Simulation summary

Mg3SeTe2 (P-3m1, trigonal); DFT-PBEsol; volume: 23.8 Å³ per atom
Pb2Cr3As2O2 (I-4m2, tetragonal), (001) biaxial strain, ε = -1%; DFT-HSE06 (remark: doubtful); volume: 17.4 Å³ per atom